crystal; case; theory; remark; result
hydroxyl-terminated hexagonal La2O3(0001) with a surface OH density of 10.0 nm⁻²; "band of the bend of OH bonded to three La (the highest in wavenumber of 3 such; one mode per cell) at the reacting site before the step O-HfCl3* + H2O → O-HfCl2(OH)* + HCl (earlier: HfCl4 binds at O-H and loses Cl as HCl), 1.2 nm² supercell"; PBEsol; "such values missed their lab check in r2SCAN+rVV10; one of several forms of this termination"; harmonic frequency 718 cm⁻¹
a-InGaZnO4 with 6.9 surface OH sites per nm²; "band of the rock of CH3 bonded to C (the 2nd highest in wavenumber of 3 such; 2 modes per cell) at the reacting site before the step O-H* + O-SiH2(NHtBu)* → (O)2SiH2* + tBuNH2 (earlier: SiH2(NHtBu)2 binds at O-H and loses NHtBu as tBuNH2), 1.2 nm² supercell"; PBEsol; "not checked against measurements; one small patch, and a learned potential made the glass"; infrared band strength per cell for out-of-plane polarisation 1.5 km/mol
Ti substituting for Mo at the coincidence interface of tetragonal MoSi2(110) with Ti-terminated TiN(111); one solute atom per 0.71 nm², matched at 4:9 surface cells, rotated by 0.1°, TiN strained by 0.9% and 0.6%; PBEsol; "the same calculation in r2SCAN missed its lab check; an idealized interface, with no sites tried inside the TiN; the conductor would break within itself first"; free-surface minus interface segregation energy per solute atom (Rice-Wang, negative = embrittling), with the solute on the TiN fracture surface 2.40 eV
free-standing (-111) slab of monoclinic (P21/c) HfO2 with 3 cation layers; each surface carrying 4 added H2O per 44 Å²; r²SCAN+rVV10; not checked against measurements; "average bond length in cation layer 1 from the surface (averaged over both surfaces) 2.134 Å; average bond length in cation layer 2 from the surface (averaged over both surfaces) 2.126 Å"